Simulation summary

1. Fe7B3 (space group P63mc, #186): LDA density of states within about 0.4 eV of the Fermi level 1.006 states/eV per atom, spin polarisation near the Fermi level -18.55 %, largest spin moment on one atom 1.848 μB
2. RbGeSbBr6 (space group P312, #149), (11-20) surface plane, 3.6 Å film: r²SCAN (remark: doubtful: it includes the strain energy of another functional's geometry) surface energy 0.16 J/m2
3. LuCu2O4 (space group I41/a, #88), neutral O vacancy, 28-atom cell: r2SCAN+rVV10 density of states within about 0.4 eV of the Fermi level 0.229 states/eV per atom, spin polarisation near the Fermi level 63.31 %, net spin moment of the cell 4 μB, largest spin moment on one atom 0.511 μB
4. Sc3As2 (space group Pnma, #62): LDA density of states within about 0.4 eV of the Fermi level 0.853 states/eV per atom
5. Sc4Ge2N (space group I4/mmm, #139): HSE density of states within about 0.4 eV of the Fermi level 0.574 states/eV per atom
6. As2Se3 (space group P-3m1): PBEsol+D3(BJ) electron effective mass 0.13 m_e [measured: As2Se3 (phase not stated): electron mass 0.36 m_e]
7. MnFe5Co2 (space group Cmm2), (010) surface, 5.9 Å film: r²SCAN (remark: doubtful: the cell isn't fully relaxed) work function 4.82 eV
8. ScCuOS (space group P4/nmm, #129), (101) surface plane, 6.6 Å film: HISS (remark: doubtful: it includes the strain energy of another functional's geometry) surface energy 0.33 J/m2
9. Pt6Cu5Sb, (001) film, about 12 Å thick (on the ordered crystal's own axes), with Ag for the outermost Cu: SOGGA density of states within about 0.2 eV of the Fermi level 0.459 states/eV per atom
10. Zr3Pt3AlGa2 (space group Amm2, #38): optB88-vdW (remark: doubtful: it includes the strain energy of another functional's geometry) energy of mixing from ZrPtGa and ZrPtAl in the P-62m structure -2.751 meV/atom
11. rhombohedral perovskite LaNiO3, (11-20) surface plane, 5.4 Å film: HSEsol (remark: doubtful: this k-mesh is coarse for a metal) electron affinity 5.64 eV
12. Mg4Pd2Sn5 (space group P2/m, #10), Sn-site Sb (site 2 of 3), 1 in 15: HSE (remark: doubtful: the cells may differ in a second way, such as a distortion that only some of them made, so their differences needn't come from the stated change) density of states within about 0.4 eV of the Fermi level 0.336 states/eV per atom